Computed values

r2SCAN run on NaBaRhH6 (F-43m) finished: static relative permittivity = 9.5